NbIrPb in #216; PBE0+SOC; mean atomic volume: 20.4 Å³/atom
Ba2AgO3 in #71; DFT-HSE06; calculated VBM–CBM gap: 0.00 eV
L12 Pt3Sn, +2% biaxial strain in the (001) plane, other dimensions held; rev-vdW-DF2 (remark: without LO-TO splitting); highest-frequency Γ mode without LO–TO splitting: 152 1/cm
Rh2CuAl2 in #156; DFT-PBEsol; lowest ω_opt(Γ) (< 0 if imaginary): 144.6 1/cm; phonon-induced electrical resistivity parallel to the basal plane at 300 K: 19.60 μΩ·cm; phonon contribution to the c-axis resistivity at 300 K: 36.84 μΩ·cm; total EPC strength λ: 0.357; mean free path of electrons at 300 K: 7.088 nm